Calculated properties

| compound | space group | functional | ⟨m_h*⟩ [m_0] |
|---|---|---|---|
| NaTlBi2Ti2O8 | P21 | r2SCAN+rVV10, without spin-orbit coupling, averaged at 300 K, over all directions | 0.98 |
| CdAs2O6 | #162 | r2SCAN+rVV10, averaged at 300 K | 1.68 |
| AsS3 | I213 | r2SCAN+rVV10, without spin-orbit coupling, averaged at 300 K, over all directions | 2.92 |
| BeZnMg2Te4 | #82 | r2SCAN+rVV10, without spin-orbit coupling, averaged at 300 K, over all directions | 0.71 |